DFT-PBEsol gives a Zn substitutional on Pt in Cu$_{2}$PtFe (#119) (site fraction 1/8) an energy of substitution of 0.66 eV.
rVV10 predicts that the (10$\bar{1}$0) facet of Au$_{2}$U (#191) (16.6 Å slab) (remark: not the ground state) has a total magnetic moment per atom of 0.94 μB per atom.